Calculations on a (001)-oriented surface of Mo2ZnK2O8 (P-4) with r2SCAN+rVV10 yield an ionization potential of 7.64 eV.